Calculated properties

| Crystal | Symmetry | Theory | Near-Fermi-level density of states (DOS, window half-width ≈ 0.4 eV) [states/eV per atom] |
|---|---|---|---|
| AuIn2 | Pnma | GGA-PBEsol | 0.384 |